formula & theory & framework energy relative to the quartz phase [kJ/mol per T] \\
\hline
SiO2 in the SSZ-35 (STF) framework at 8 bar and 298 K & PBE-D3(BJ) & 10.8 \\